Computed values

| compound | symmetry | system | functional | remark | result |
|---|---|---|---|---|---|
| AlGa$_{3}$P$_{4}$ | P$\bar{4}$3m, #215 | As on the Ga site (AsGa), an ordered alloy, in the growth that favours it most, with chemical potentials relative to the elements of 0 eV for As and -1.05 eV for Ga | r2SCAN with HSE06 band edges | the defect may not keep this charge in a larger cell; not checked against measurements | formation energy in the -1 charge state with the Fermi level at the valence band maximum 4.19 eV |
| wurtzite BeO | P63mc | Re on Be's site, in the growth that favours it most, with chemical potentials relative to the elements of 0 eV for Re and -3.48 eV for Be | r2SCAN with HSE06 band edges | an unsure finite-size correction; not checked against measurements | formation energy in the -5 charge state with the Fermi level at the valence band maximum 48.20 eV |
| Ga7AlAs8 | F-43m | Gd on Al's site, an ordered alloy, in the growth that favours it most, with chemical potentials relative to the elements of -3.61 eV for Gd and -1.25 eV for Al | r2SCAN with HSE06 band edges | the guest's 4f shell is frozen; not checked against measurements | formation energy in the +2 charge state with the Fermi level at the valence band maximum 3.21 eV; formation energy in the 0 charge state with the Fermi level at the valence band maximum 2.48 eV; defect formation energy with E$_{F}$ halfway between the VBM and CBM 2.48 eV |